Relaxed structures from a DFT study of Cl on S's site at the Zn core of the 30° Shockley partial in ZnS (F-43m)

They can include metastable forms and reference structures, such as a clean host or a free molecule. Learned potentials proposed many of the starting structures, and made any amorphous part.

The defect in the dipole's cell (ClS287Zn288, charge -1), relaxed in r2SCAN:
576
Lattice="20.4859 -18.6917 0.9476 19.2474 18.6917 -1.1336 0 0 15.2456" pbc="T T T"
Zn 12.669 9.681 -0.458
Zn 25.906 9.766 -0.525
S 12.694 12.032 -0.452
S 25.895 12.077 -0.484
S 21.553 5.841 -0.371
Zn 17.105 6.584 -0.368
Zn 23.743 6.638 -0.428
S 17.1 8.923 -0.397
S 23.713 8.958 -0.444
Zn 19.3 9.715 -0.393
S 19.315 12.048 -0.368
Zn 14.908 12.807 -0.378
Zn 21.519 12.848 -0.398
Zn 21.598 3.522 -0.288
S 21.553 15.178 -0.329
Zn 17.173 15.941 -0.287
Zn 19.589 0.405 -0.104
Zn 12.989 0.327 -0.024
Zn 24.23 -2.99 0.145
Zn 17.555 -2.731 0.09
S 15.391 -3.521 0.168
S 28.771 -3.454 0.204
Zn 28.753 -5.82 0.304
S 13.264 -6.659 0.362
Zn 11.035 -2.735 0.395
Zn 8.857 -5.84 0.56
S 8.84 -3.543 0.644
S 35.443 -3.545 0.647
Zn 31.016 -2.682 0.573
Zn 4.516 -2.704 0.75
S 37.777 -0.411 0.773
Zn 35.597 0.376 0.833
S 4.585 -0.371 0.856
S 31.096 -0.37 0.86
Zn 2.423 0.412 0.924
Zn 9.135 0.307 0.962
S 35.741 2.709 1.005
Zn 4.834 3.517 1.1
S 9.326 2.675 1.221
Zn 31.384 3.547 1.151
S 31.433 5.87 1.197
S 29.194 2.844 1.291
Zn 7.124 6.593 1.253
S 11.562 5.76 1.412
Zn 27.033 6.682 1.36
S 27.008 8.992 1.369
Zn 24.812 12.871 1.434
Zn 11.572 3.373 1.46
S 18.241 5.825 1.544
S 24.855 5.847 1.466
Zn 13.764 6.546 1.491
Zn 20.431 6.615 1.534
S 13.778 8.901 1.454
S 20.412 8.943 1.51
Zn 15.982 9.687 1.506
Zn 22.61 9.74 1.469
S 16.008 12.03 1.527
S 22.61 12.064 1.499
Zn 18.214 12.823 1.541
S 27.104 -0.461 1.625
S 16.118 2.706 1.601
S 22.748 2.728 1.612
Zn 18.295 3.492 1.629
Zn 24.934 3.527 1.569
S 18.262 15.158 1.611
Zn 20.472 15.964 1.586
S 20.713 -0.41 1.809
Zn 16.307 0.374 1.813
S 14.166 -0.416 1.885
S 23.086 -15.941 2.036
S 18.686 -3.511 2.003
Zn 20.865 -2.744 2.003
Zn 27.574 -2.724 2.049
Zn 22.807 0.463 1.985
Zn 18.692 -15.18 2.076
S 18.76 -12.846 2.138
S 25.377 -12.827 2.121
Zn 20.964 -12.061 2.109
S 20.983 -9.722 2.125
Zn 23.189 -8.958 2.129
S 23.179 -6.612 2.09
Zn 25.397 -5.89 2.144
Zn 18.738 -5.843 2.095
S 25.358 -3.54 2.071
Zn 14.258 -2.734 2.071
Zn 29.19 0.59 2.05
Zn 14.386 -12.064 2.229
S 27.626 -9.737 2.192
Zn 16.575 -8.95 2.174
S 16.553 -6.625 2.152
S 29.853 -6.611 2.229
S 14.387 -9.746 2.258
Zn 29.841 -8.975 2.282
Zn 12.157 -5.876 2.276
S 12.125 -3.588 2.263
Zn 9.971 -8.942 2.402
S 9.953 -6.636 2.448
Zn 32.078 -5.868 2.396
S 32.119 -3.526 2.468
S 5.58 -3.504 2.642
Zn 34.346 -2.751 2.557
Zn 7.795 -2.695 2.571
S 34.486 -0.417 2.717
Zn 38.878 0.392 2.686
S 1.321 -0.389 2.821
S 7.836 -0.387 2.751
Zn 32.275 0.346 2.805
Zn 5.706 0.408 2.766
Zn 34.644 3.494 2.917
S 5.932 2.749 3.006
S 32.455 2.699 3.023
Zn 8.201 3.437 3.112
Zn 30.342 6.659 3.117
S 8.221 5.808 3.167
S 28.135 5.923 3.249
Zn 28.211 3.606 3.267
Zn 10.447 6.547 3.301
S 10.456 8.916 3.252
Zn 25.907 9.764 3.286
S 25.895 12.075 3.327
S 12.763 2.666 3.408
S 26.044 2.724 3.442
S 14.91 5.801 3.407
S 21.557 5.838 3.436
Zn 17.105 6.584 3.443
Zn 23.748 6.633 3.378
S 17.1 8.923 3.413
S 23.714 8.955 3.366
Zn 12.669 9.679 3.351
Zn 19.299 9.715 3.417
S 12.694 12.029 3.357
S 19.314 12.048 3.442
Zn 14.906 12.808 3.432
Zn 21.518 12.848 3.412
S 19.445 2.714 3.538
Zn 14.949 3.454 3.486
Zn 21.619 3.518 3.526
S 21.552 15.178 3.481
Zn 17.173 15.943 3.524
Zn 26.264 0.391 3.636
S 10.932 -0.544 3.703
S 17.439 -0.405 3.732
S 24.043 -0.399 3.721
Zn 19.593 0.387 3.719
Zn 12.99 0.327 3.787
Zn 21.993 -15.168 3.945
S 22.003 -3.508 3.905
Zn 17.555 -2.732 3.904
Zn 24.194 -2.737 3.938
S 19.781 -15.962 3.972
S 22.064 -12.828 4.01
Zn 24.28 -12.057 4.026
S 24.307 -9.709 4.037
Zn 19.875 -8.951 4.032
S 19.861 -6.615 4
Zn 22.058 -5.85 3.994
S 15.39 -3.522 3.98
S 28.768 -3.417 4.003
S 15.471 -12.865 4.119
Zn 17.666 -12.067 4.051
S 17.68 -9.734 4.074
Zn 26.528 -8.958 4.093
S 26.542 -6.601 4.053
Zn 15.436 -5.84 4.061
Zn 28.751 -5.784 4.11
Zn 13.283 -8.967 4.173
S 13.264 -6.659 4.174
Zn 11.034 -2.735 4.205
S 11.079 -9.72 4.292
Zn 8.856 -5.841 4.371
Zn 31.034 -2.727 4.385
Zn 29.291 0.599 4.379
S 8.84 -3.543 4.455
S 35.443 -3.544 4.459
Zn 4.516 -2.705 4.56
S 37.779 -0.409 4.585
Zn 35.595 0.372 4.633
S 4.585 -0.372 4.666
Zn 2.423 0.413 4.734
S 31.35 -0.454 4.797
Zn 9.134 0.306 4.773
S 35.742 2.708 4.809
Zn 4.834 3.517 4.911
Zn 31.431 3.562 4.946
S 9.325 2.674 5.032
S 31.45 5.882 5.005
Zn 7.124 6.592 5.066
S 29.262 2.843 5.183
S 11.561 5.759 5.223
Zn 27.034 6.681 5.159
S 27.01 8.992 5.181
Zn 24.812 12.871 5.244
Zn 11.571 3.373 5.271
Zn 24.927 3.523 5.324
S 24.856 5.849 5.276
Zn 13.764 6.545 5.301
Zn 20.432 6.613 5.34
S 13.777 8.9 5.265
S 20.412 8.942 5.319
Zn 15.981 9.686 5.316
Zn 22.61 9.74 5.276
S 16.008 12.029 5.337
S 22.61 12.065 5.309
S 16.119 2.706 5.41
S 22.748 2.721 5.423
Zn 18.301 3.489 5.431
S 18.242 5.823 5.352
Zn 18.214 12.823 5.351
S 18.263 15.159 5.422
Zn 20.473 15.965 5.397
S 20.732 -0.397 5.625
S 27.397 -0.347 5.584
Zn 16.308 0.373 5.625
Zn 22.903 0.395 5.603
S 14.166 -0.415 5.696
S 23.085 -15.941 5.846
S 18.687 -3.508 5.815
S 25.372 -3.483 5.839
Zn 20.867 -2.729 5.797
Zn 18.693 -15.18 5.882
S 18.763 -12.844 5.949
S 25.377 -12.827 5.933
Zn 20.967 -12.056 5.919
S 20.99 -9.716 5.935
Zn 23.196 -8.944 5.939
S 23.193 -6.599 5.901
Zn 18.742 -5.838 5.904
Zn 25.402 -5.83 5.936
Zn 14.258 -2.734 5.882
Zn 27.579 -2.653 5.853
Zn 14.4 -12.056 6.034
S 27.627 -9.739 6.007
Zn 16.58 -8.945 5.984
S 16.557 -6.621 5.963
S 29.852 -6.609 6.034
S 14.393 -9.739 6.069
Zn 29.84 -8.973 6.09
Zn 12.157 -5.875 6.086
S 12.125 -3.587 6.074
Zn 9.971 -8.941 6.209
Zn 32.084 -5.893 6.214
S 9.953 -6.636 6.259
S 32.132 -3.556 6.296
Zn 34.355 -2.765 6.375
Zn 7.795 -2.695 6.381
S 5.58 -3.504 6.452
Zn 38.88 0.394 6.498
S 1.322 -0.388 6.633
S 7.835 -0.387 6.561
S 34.558 -0.431 6.571
Zn 5.705 0.409 6.577
Zn 32.41 0.411 6.642
Zn 34.695 3.513 6.731
S 5.931 2.749 6.817
S 32.501 2.732 6.843
Zn 8.201 3.437 6.924
Zn 30.346 6.663 6.914
Zn 28.153 3.626 7.031
S 8.222 5.808 6.979
S 28.135 5.929 7.064
Zn 10.447 6.547 7.112
S 10.457 8.917 7.062
Zn 25.905 9.766 7.094
S 25.895 12.077 7.138
S 12.763 2.666 7.218
S 14.909 5.801 7.218
S 21.554 5.839 7.245
Zn 17.105 6.583 7.25
Zn 23.741 6.637 7.176
S 17.1 8.923 7.224
S 23.713 8.959 7.175
Zn 12.671 9.672 7.167
Zn 19.299 9.717 7.224
S 12.7 12.021 7.178
Zn 14.912 12.799 7.247
Zn 21.518 12.849 7.221
S 19.442 2.718 7.347
S 26.015 2.75 7.252
Zn 14.949 3.454 7.293
Zn 21.618 3.512 7.312
S 19.314 12.049 7.252
S 21.553 15.179 7.292
Zn 17.182 15.938 7.34
Zn 26.19 0.428 7.387
S 10.931 -0.544 7.513
S 17.444 -0.401 7.543
S 24.032 -0.395 7.513
Zn 19.604 0.391 7.512
Zn 12.988 0.327 7.596
S 22.015 -3.497 7.707
Zn 17.555 -2.729 7.712
Zn 24.214 -2.729 7.716
S 19.781 -15.96 7.782
Zn 21.994 -15.167 7.755
S 22.065 -12.826 7.821
Zn 24.281 -12.055 7.837
S 24.308 -9.706 7.848
Zn 19.882 -8.944 7.841
S 19.867 -6.609 7.81
Zn 22.063 -5.837 7.797
S 15.39 -3.52 7.792
S 28.759 -3.433 7.814
S 15.484 -12.851 7.931
Zn 17.679 -12.057 7.862
S 17.686 -9.727 7.885
Zn 26.525 -8.947 7.9
S 26.533 -6.587 7.854
Zn 15.437 -5.839 7.871
Zn 28.749 -5.805 7.917
Zn 13.285 -8.964 7.982
S 13.265 -6.657 7.985
Zn 11.034 -2.735 8.016
S 11.079 -9.718 8.102
Zn 8.856 -5.84 8.181
Zn 31.001 -2.77 8.176
S 35.452 -3.552 8.277
S 8.839 -3.542 8.267
Zn 4.516 -2.703 8.371
S 37.806 -0.415 8.411
S 4.585 -0.37 8.478
S 31.212 -0.412 8.509
Zn 2.424 0.414 8.547
Zn 35.639 0.383 8.474
Zn 9.134 0.307 8.584
S 35.758 2.715 8.633
Zn 4.834 3.519 8.722
Zn 31.473 3.589 8.747
S 9.326 2.675 8.844
S 31.444 5.891 8.815
Zn 29.267 0.628 8.87
Zn 7.124 6.596 8.876
S 29.255 2.871 8.959
S 11.562 5.759 9.034
Zn 27.026 6.691 8.968
S 27.009 8.998 8.993
Zn 11.572 3.373 9.082
Zn 24.894 3.55 9.125
S 24.848 5.867 9.087
Zn 13.766 6.543 9.115
Zn 20.427 6.621 9.141
S 13.78 8.898 9.081
S 20.41 8.948 9.128
Zn 15.984 9.683 9.129
Zn 22.608 9.744 9.084
S 22.61 12.068 9.12
Zn 24.812 12.875 9.053
S 16.115 2.706 9.22
S 22.732 2.73 9.232
Zn 18.294 3.492 9.234
S 18.239 5.826 9.162
S 16.012 12.025 9.153
Zn 18.218 12.819 9.165
S 18.267 15.155 9.238
Zn 20.477 15.963 9.211
S 20.729 -0.395 9.434
S 27.324 -0.384 9.372
Zn 16.303 0.374 9.427
Zn 22.892 0.407 9.37
S 14.163 -0.415 9.506
S 18.69 -3.506 9.624
Zn 20.869 -2.727 9.59
S 23.085 -15.94 9.658
Zn 18.71 -15.174 9.7
S 25.377 -12.824 9.744
Zn 20.972 -12.053 9.731
S 20.991 -9.713 9.747
Zn 23.197 -8.942 9.749
S 23.193 -6.596 9.711
Zn 18.743 -5.837 9.711
Zn 25.4 -5.834 9.743
S 25.366 -3.479 9.652
Zn 14.258 -2.733 9.693
Zn 27.587 -2.734 9.681
S 18.768 -12.84 9.763
Zn 14.405 -12.051 9.844
S 27.626 -9.733 9.815
Zn 16.582 -8.943 9.794
S 16.558 -6.62 9.774
S 29.854 -6.609 9.845
S 14.392 -9.737 9.88
Zn 29.843 -8.976 9.901
Zn 12.157 -5.874 9.897
S 12.125 -3.586 9.886
Zn 9.971 -8.939 10.019
Zn 32.082 -5.881 10.021
S 9.954 -6.634 10.07
S 32.119 -3.528 10.095
Zn 34.356 -2.768 10.181
Zn 7.795 -2.694 10.193
S 5.58 -3.501 10.263
Zn 38.893 0.396 10.323
S 1.331 -0.39 10.45
S 7.836 -0.386 10.373
S 34.495 -0.423 10.357
Zn 5.707 0.409 10.388
Zn 32.353 0.42 10.425
Zn 34.691 3.515 10.545
S 5.932 2.75 10.628
S 32.481 2.735 10.652
Zn 8.202 3.438 10.734
Zn 30.348 6.668 10.735
S 8.223 5.809 10.789
Zn 28.133 3.632 10.866
S 28.136 5.925 10.865
Zn 10.448 6.547 10.923
S 10.458 8.917 10.873
Zn 25.902 9.775 10.903
S 25.895 12.083 10.949
S 12.763 2.666 11.031
S 26 2.759 11.046
S 14.911 5.801 11.032
Zn 23.733 6.651 10.988
S 17.102 8.922 11.038
S 23.71 8.969 10.987
Zn 12.67 9.68 10.977
Zn 19.301 9.714 11.039
S 12.694 12.033 10.986
Zn 21.52 12.848 11.035
Zn 14.949 3.453 11.106
Zn 21.592 3.542 11.102
S 21.545 5.857 11.053
Zn 17.107 6.583 11.063
S 19.317 12.047 11.067
Zn 14.91 12.803 11.057
S 21.555 15.177 11.106
Zn 17.178 15.94 11.149
Zn 26.17 0.46 11.22
S 19.431 2.72 11.156
S 10.932 -0.543 11.326
S 24.027 -0.397 11.305
Zn 19.577 0.393 11.303
S 17.43 -0.405 11.351
Zn 12.99 0.327 11.409
S 22.008 -3.501 11.513
Zn 17.556 -2.732 11.52
Zn 24.198 -2.741 11.525
S 19.787 -15.959 11.601
Zn 21.999 -15.165 11.57
S 22.066 -12.824 11.634
Zn 24.282 -12.054 11.649
S 19.865 -6.609 11.621
Zn 22.061 -5.845 11.607
S 15.39 -3.521 11.603
S 28.757 -3.443 11.638
S 15.477 -12.851 11.744
Zn 17.676 -12.058 11.674
S 17.683 -9.727 11.696
S 24.307 -9.704 11.66
Zn 26.525 -8.952 11.711
Zn 19.88 -8.946 11.653
S 26.533 -6.588 11.662
Zn 15.437 -5.839 11.681
Zn 28.753 -5.821 11.735
Zn 13.285 -8.964 11.794
S 13.264 -6.657 11.796
Zn 11.035 -2.734 11.828
S 11.077 -9.716 11.913
Zn 8.857 -5.838 11.993
Zn 31.003 -2.766 11.999
S 8.84 -3.541 12.078
S 35.445 -3.546 12.085
Zn 4.518 -2.704 12.184
S 37.776 -0.41 12.212
S 4.59 -0.371 12.291
S 31.189 -0.407 12.305
Zn 35.601 0.382 12.276
Zn 9.134 0.308 12.395
Zn 2.429 0.414 12.362
S 35.746 2.713 12.443
Zn 4.836 3.518 12.534
Zn 31.463 3.583 12.582
S 31.437 5.887 12.631
S 9.326 2.676 12.655
Zn 7.125 6.593 12.687
Zn 29.264 0.63 12.781
S 29.237 2.873 12.769
S 11.562 5.761 12.847
Zn 27.023 6.701 12.776
S 27.007 9.004 12.798
Zn 11.572 3.373 12.894
Zn 24.894 3.567 12.934
S 24.844 5.875 12.892
Zn 13.765 6.546 12.925
S 13.778 8.902 12.889
S 20.412 8.944 12.945
Zn 15.983 9.686 12.941
Zn 22.609 9.742 12.903
S 22.611 12.066 12.934
Zn 24.812 12.873 12.868
Zn 22.759 0.498 12.989
S 16.116 2.706 13.034
S 22.716 2.777 13.033
S 18.24 5.826 12.977
Zn 20.429 6.617 12.966
S 16.01 12.028 12.962
Zn 18.217 12.821 12.976
S 18.264 15.157 13.047
Zn 20.475 15.964 13.021
S 27.299 -0.403 13.14
Zn 18.293 3.494 13.05
S 20.697 -0.404 13.241
Zn 16.305 0.374 13.246
S 14.165 -0.415 13.319
S 18.69 -3.507 13.437
Zn 20.869 -2.74 13.395
S 23.088 -15.94 13.471
Zn 18.701 -15.176 13.512
Zn 20.968 -12.055 13.543
S 23.19 -6.594 13.525
Zn 18.739 -5.84 13.522
S 25.367 -3.477 13.46
Zn 27.603 -2.753 13.525
Zn 14.258 -2.734 13.504
S 18.763 -12.841 13.574
S 25.378 -12.826 13.555
S 20.989 -9.714 13.559
S 27.626 -9.736 13.625
Zn 16.579 -8.945 13.607
Zn 23.195 -8.945 13.563
S 16.555 -6.621 13.585
Zn 25.405 -5.854 13.556
Zn 14.399 -12.053 13.661
S 14.388 -9.739 13.692
Zn 29.844 -8.98 13.714
S 29.854 -6.615 13.659
Zn 12.158 -5.875 13.71
S 12.126 -3.586 13.697
Zn 9.972 -8.938 13.834
Zn 32.079 -5.871 13.836
S 9.954 -6.633 13.882
S 32.111 -3.522 13.911
Zn 34.346 -2.763 13.993
Zn 7.796 -2.694 14.005
S 5.581 -3.502 14.076
Zn 38.88 0.394 14.124
S 7.837 -0.387 14.186
S 34.481 -0.422 14.161
Zn 5.708 0.409 14.202
S 1.322 -0.389 14.256
Zn 32.321 0.398 14.297
S 5.933 2.749 14.44
Zn 34.67 3.508 14.361
S 32.47 2.727 14.469
Zn 8.202 3.437 14.546
S 8.222 5.809 14.601
Zn 30.339 6.66 14.56
Zn 28.121 3.644 14.703
S 28.119 5.94 14.667
Zn 10.448 6.547 14.736
S 10.456 8.917 14.687
S 12.764 2.666 14.842
S 25.963 2.754 14.846
S 14.91 5.802 14.842
Zn 14.949 3.455 14.92
Zn 26.28 0.499 15.006
S 19.434 2.723 14.974
S 10.933 -0.544 15.138
Cl 23.931 -0.385 15.083
S 17.441 -0.403 15.167
S 22 -3.494 15.334
S 19.782 -15.961 15.409
Zn 21.994 -15.168 15.38
S 22.063 -12.827 15.445
S 19.858 -6.612 15.433
Zn 22.051 -5.856 15.425
Zn 17.669 -12.062 15.487
Zn 24.28 -12.058 15.46
S 17.68 -9.73 15.508
S 24.305 -9.709 15.471
Zn 19.877 -8.95 15.466
Zn 26.525 -8.957 15.522
S 26.531 -6.596 15.477
Zn 15.436 -5.84 15.495
S 15.472 -12.855 15.556
Zn 13.282 -8.967 15.609
S 11.076 -9.72 15.726
